crystal & system & method & remark & net Al growth per cycle (100 °C) [atoms/nm²] & net Ru growth per cycle (100 °C) [atoms/nm²] \\
\hline
RuAl film growth from RuH$_2$(PF$_3$)$_4$–AlH$_3$(N(CH$_3$)$_3$) thermal ALD cycles on RuAl(110) terminated by both aluminum and ruthenium & doses: 10 Pa for 2 s then 100 Pa for 10 s, with 5 s purges & a mean-field microkinetic model on rev-vdW-DF2 (worse than guessing on published processes) & this model missed its lab check; growth from the precursor alone may be false; no growth of RuAl, with solid AlF3 favoured; that may be false, as this functional puts deposition too far uphill; the co-reactant alone keeps depositing its own metal & 0.00 & 0.013 \\